Calculated properties

InAl₂As₂P (Pm) was studied in DFT (PBEsol), where its static dielectric constant equals 12.4.

Within PET-MAD-S 1.6 (machine-learned potential), Sc₂Rh₄CuPtB₂ (I4/mmm) is found to have a bulk modulus of 185 GPa.